First-principles data

B3LYP-D4/C-PCM run on third transition state in the aqueous oxidation of the Ge-Si bond of GeH(SiH3)(OH)-SiH3 (a cluster model of SiGe) by H2O2 with F⁻, 3 further explicit waters, etchant at 1 mol/L, its parts already together, multistep oxidation; at this point: Ge-O forms, Ge-Si breaks, O-O breaks and 2 H transfers finished: Ge-Si distance (bond to the leaving group) = 2.767 Å, magnitude of the imaginary frequency = 429 cm-1, Ge-O distance (forming bond) = 2.701 Å, angle between the forming bond and the bond to the leaving group = 37 degrees
ωB97M-V/SMD//B3LYP-D4 with 12 explicit outer waters run on reaction [Fe(C3H2O4)(H2O)4] + C3H2O4²⁻ ⇌ [Fe(C3H2O4)2(H2O)2]²⁻ + 2 H2O in aqueous solution, ligand, in any protonation state: malonate (remark: this method missed its lab check; the method's mean absolute error on like measurements is 2.5 log units) finished: log10 of the binding constant at 25 °C = 4.5, standard Gibbs energy of reaction at 25 °C = -25.7 kJ/mol
PBEsol ΔSCF on r²SCAN geometries run on HfZrO4 in Pc, F on O's site next to Ti on Hf's site, polar orthorhombic phase, Hf and Zr in alternate (001) planes, charge +1, on the O site with 2 Hf at 2.04 to 2.13 Å and 1 Zr at 2.17 Å, atom: Ti with 6 O at 1.87 to 2.25 Å and 1 F at 2.34 Å, part of the defect (remark: such values missed their lab check, which had only other elements) finished: core-level Ti 2p binding-energy shift (relative to Ti on Hf's site at charge 0) = 0.17 eV
r2SCAN run on tetragonal IrO2 (iridium dioxide) in P4_2/mnm, one I atom captured by the Ir monovacancy, iodine absorbed from gaseous I2 at a site bordered by 6 O, counting the cost of creating the vacancy by moving one Ir to its elemental phase (remark: not checked against measurements) finished: solution energy (without zero-point energy) = 3.98 eV, solution energy (with zero-point energy) = 4.01 eV
r²SCAN+rVV10 run on one Se atom on free-standing pristine monolayer 1H-MoS2, where it lands finished: theoretical gap between the filled and empty levels at Γ (in a periodic sheet of 81 atoms) = 1.63 eV
r²SCAN with HSE06 band edges + a polaron self-interaction correction run on monoclinic Al7BN8 in Cm, substitutional silver impurity at the aluminum site, ordered alloy, 4b site with 4 N nearest neighbors at an average distance of 1.90 Å, under the growth conditions most favorable for the defect, Δμ_Ag = 0 eV and Δμ_Al = -2.23 eV relative to the elemental phases (remark: the host itself is unstable; the chemical potentials are unsure; not checked against measurements) finished: formation energy with Fermi level at valence band top (charge -1) = 7.28 eV, formation energy with Fermi level in mid gap = 4.74 eV
RPBE on r²SCAN geometries run on ScAl in Pm-3m, Sb on Sc's site (remark: not checked against measurements; may not be converged with the cell's size) finished: solution energy (against bulk Sb and bulk Sc) = 1.77 eV
r2SCAN run on amorphous In-Ga-Zn oxide (In:Ga:Zn = 2:1:2), O atom (bonded to 1 In and 3 Zn; 3.64 Å from the defect) at an O vacancy holding one H (charge +1; as H on metal; the missing O was bonded to 2 Ga and 1 Zn; nearest metals Ga at 1.7 Å, Zn at 2.1 Å, Ga at 2.8 Å, Zn at 2.9 Å and In at 3.4 Å) (remark: not checked against measurements; a learned potential made the glass; includes a lasting rearrangement of the glass; without the cell's charged background, about 0.2 eV higher per unit of positive charge; with the core hole its sign may differ) finished: initial-state O 1s binding-energy shift (relative to its element's mean in the defect-free film) = 0.30 eV, initial-state O 1s binding-energy shift (relative to the same atom without the defect) = 0.13 eV
r²SCAN+rVV10 run on free-standing ZrO2 slab (parent phase: polar orthorhombic Pca21, orientation: (001), cation layers: 6), polar axis along c, 1×2 supercell (53 Å²) with 2 OH⁻ adsorbed on the positive surface and 2 H⁺ on the negative surface, 2 Sm substituting for Zr and 1 oxygen vacancy, dopants in the outermost cation layer of the negative polar surface (remark: not checked against measurements) finished: mean change on doping in the bond vectors of cation layer 1 (counted from the polarization's positive face) = 0.01 Å, mean change on doping in the bond vectors of cation layer 2 (counted from the polarization's positive face) = 0.01 Å, mean change on doping in the bond vectors of cation layer 3 (counted from the polarization's positive face) = 0.02 Å, mean change on doping in the bond vectors of cation layer 4 (counted from the polarization's positive face) = 0.07 Å, mean change on doping in the bond vectors of cation layer 5 (counted from the polarization's positive face) = 0.23 Å, mean change on doping in the bond vectors of cation layer 6 (counted from the polarization's positive face) = 0.77 Å
r²SCAN on r²SCAN+rVV10 geometries run on clean, dimerized Si0.5Ge0.5(100) with p(2x2) dimer buckling, surface Ge atom (bonded to 2 Si and Ge, and to C of the adsorbate; 0.5 Å below the adsorbate-free surface's top heavy atom) beside intact adsorbed acetylacetone (enol), surface concentration Γ = 0.82 nm⁻² (remark: one random arrangement of the alloy) finished: Bader charge of Ge (ground state) = 0.15 e, Bader charge of Ge (with the core hole, counting its charge) = -0.41 e
transition-state theory on r²SCAN+rVV10 run on α-quartz SiO2(0001) with 9.7 F per nm², etch step (*O)2SiF2 + CF3(g) → (*O)SiF2(CF3) + *O• (CF3• breaking the Si-O back bond, from the Si side), 1.44 nm² cell (remark: this method missed its lab check on barriers; semilocal DFT tends to lower or remove radicals' barriers) finished: log10 of the rate of crossing the barrier in s⁻¹ (from the gas at 1 Torr, per free site, 25 °C) = -42.3, log10 of the rate of crossing the barrier in s⁻¹ (from the gas at 1 Torr, per free site, 250 °C) = -23.6, log10 of the rate of crossing the barrier in s⁻¹ (from the gas at 1 Torr, per free site, 600 °C) = -13.4, log10 of the rate constant of crossing the barrier in s⁻¹ (from the adsorbed state, 25 °C) = -35.0, log10 of the rate constant of crossing the barrier in s⁻¹ (from the adsorbed state, 250 °C) = -15.2
r2SCAN run on polar Pca2₁ phase of HfO2 with 18.8 cat.% Ho and compensating vacancies on 4.69% of O sites, no applied stress, one SQS realization with cell contents Hf26Ho6O61 (remark: not checked against measurements; the polar phase is strongly distorted; 4f levels left out) finished: theoretical band gap (counting any defect levels) = 4.43 eV
HSE06 on r²SCAN geometries run on a-GaZnO (Ga:Zn = 2:1), Zn atom (bonded to 4 O; 2.41 Å from the defect) at an O vacancy holding two H (charge 0; as two H on metals; the missing O was bonded to 2 Ga and 2 Zn; nearest metals Zn at 1.7 Å, Ga at 2.0 Å, Ga at 2.2 Å, Zn at 2.4 Å and Zn at 3.5 Å) (remark: such values missed their lab check; a learned potential made the glass; the sign means little, as η is near 1) finished: quadrupole coupling C_Q of ⁶⁷Zn = -23.8 MHz
optB88-vdW//rev-vdW-DF2 run on the reaction SiI2OH* → SiI2* + OH* on Si-terminated hexagonal MoSi2(10-11) (remark: not checked against measurements; the surface itself rearranges) finished: reaction energy (each species adsorbed separately) = -0.36 eV
r2SCAN run on amorphous In-Ga-Zn-O (In:Ga:Zn = 5:1:6), Zn atom (bonded to 4 O at 1.92 to 2.01 Å), defect-free, melt-quenched sample 6 (remark: such values missed their lab check; a learned potential made the glass) finished: quadrupole coupling C_Q of ⁶⁷Zn = 29.6 MHz, field-gradient asymmetry η = 0.58
harmonic transition-state theory on RPBE//rev-vdW-DF2 run on step HCHO* → HCO* + H* on hfac-precovered Ir(111) (1.9 hfac/nm²), 1.61 nm² cell, hfac: hexafluoroacetylacetonate (remark: any barrier to entering the layer is left out; the saddle is mainly another motion than the bond's breaking) finished: log10 of the reaction probability per collision from the gas (300 °C, if the layer doesn't block it) = -9.5